formula & symmetry & theory & free-carrier plasma frequency [eV] & √⟨v_F²⟩ [×10⁵ m/s] & figure of merit ρ$_{0λ}$ [×10⁻¹⁶ Ω m²] & smallest principal plasma frequency [eV] & largest intraband plasma frequency [eV] & ρλ product along the best axis [×10⁻¹⁶ Ω m²] \\
\hline
monoclinic La$_4$CoPt & C2/c, no. 15 & r²SCAN & 1.81 & 2.22 & 35.4 & 1.61 & 2.04 & 29.4 \\
Y2FeCuC & P4/mmm & r²SCAN & 2.76 & 3.67 & 25.3 & 2.71 & 2.85 & 24.4 \\
orthorhombic K$_2$Pu$_2$Cl$_7$ & Cmmm, no. 65 & r2SCAN+U & 0.28 & 0.35 & 231 & 0.05 & 0.42 & 123 \\
monoclinic WMo & C2/m, no. 12 & r²SCAN & 7.44 & 8.51 & 7.99 & 7.30 & 7.58 & 7.58 \\
CaCu5-type YCu$_5$ & - & r²SCAN & 5.91 & 6.76 & 10.1 & 4.95 & 7.48 & 6.67 \\
trigonal ScMgIr$_2$Ga$_2$ & P-3m1, no. 164 & r²SCAN & 4.45 & 7.31 & 19.5 & 3.33 & 4.91 & 16.3 \\
tetragonal Mg$_4$PdIn & I4/mcm, no. 140 & r²SCAN & 5.58 & 8.53 & 14.5 & 5.16 & 5.78 & 13.8 \\
monoclinic K$_2$AgGeBr$_6$ & P2$_1$/c, no. 14 & r2SCAN+rVV10 & 2.02 & 5.18 & 62.9 & 1.88 & 2.15 & 59.6 \\
rhombohedral Ca$_2$Ni$_{16}$Ga & R3m, no. 160 & r²SCAN & 3.09 & 2.09 & 16.0 & 2.86 & 3.20 & 15.0 \\
tetragonal V$_4$C & I4$_1$/amd, no. 141 & r²SCAN & 2.31 & 2.21 & 21.7 & 1.77 & 2.54 & 18.2 \\
Y10Sn3As3 & P-62m & r²SCAN & 1.84 & 2.53 & 39.0 & 1.74 & 2.03 & 34.5 \\
rhombohedral Li$_3$Pu$_3$SnS$_8$ & R-3m, no. 166 & r²SCAN & 0.74 & 1.38 & 245 & 0.37 & 0.87 & 184 \\
monoclinic TaPd$_4$Au$_3$ & C2/m, no. 12 & r²SCAN & 3.72 & 4.13 & 15.9 & 3.12 & 4.34 & 12.1 \\
orthorhombic Ca$_2$ZnIn$_3$ & Pmm2, no. 25 & r²SCAN & 5.30 & 8.45 & 15.7 & 3.86 & 7.28 & 9.03 \\
tetragonal Ca$_2$Zn$_4$In$_3$Ga & P-4m2, no. 115 & r²SCAN & 6.01 & 9.18 & 12.9 & 5.35 & 6.32 & 11.8 \\
monoclinic TaIr & P2$_1$/m, no. 11 & r²SCAN & 5.38 & 5.62 & 10.1 & 4.06 & 6.53 & 6.40 \\
tetragonal SrNiSiN & P4/nmm, no. 129 & r²SCAN & 3.03 & 4.00 & 23.0 & 1.87 & 3.47 & 18.0 \\
monoclinic Tb$_{16}$B$_4$Br$_{23}$ & C2/m, no. 12 & r2SCAN+rVV10 & 0.27 & 0.92 & 668 & 0.23 & 0.30 & 536 \\
rhombohedral Ni$_3$PdGa$_3$Al & R3, no. 146 & r²SCAN & 3.42 & 4.44 & 19.3 & 3.17 & 3.53 & 18.2 \\
orthorhombic Cu$_8$Ag & Immm, no. 71 & r²SCAN & 8.36 & 10.8 & 7.79 & 8.15 & 8.66 & 7.34 \\
tetragonal SrLa$_4$Al$_5$ & P4/mmm, no. 123 & r²SCAN & 3.00 & 4.52 & 30.2 & 2.53 & 3.21 & 25.5 \\
rhombohedral Ba$_6$PtCu & R-3, no. 148 & r²SCAN & 1.91 & 3.09 & 43.7 & 1.64 & 2.37 & 29.5 \\
monoclinic TiPd$_2$Au$_6$ & C2/m, no. 12 & r²SCAN & 3.83 & 4.77 & 17.8 & 3.75 & 3.95 & 17.2 \\
ScCuGe & Pnma & r²SCAN & 1.70 & 3.00 & 55.3 & 1.18 & 2.00 & 40.5 \\